Cu2 Si2 Y1, (100)-oriented film, t ≈ 8 Å, outermost Cu atoms replaced with Au | OFR2 | density of electronic states g(E) within roughly 0.2 eV on either side of the Fermi level: 0.453 states/eV per atom